Calculated properties

DFT-r2SCAN predicts that CsLuO2 (space group R3) has a V/N of 25.5 Å³ per atom.